Calculated properties

Formula	Space group	Theory	Bulk modulus B [GPa]
AlInO₂	R3̄m, #166	r2SCAN	168
HgCd3	P63/mmc	r2SCAN	47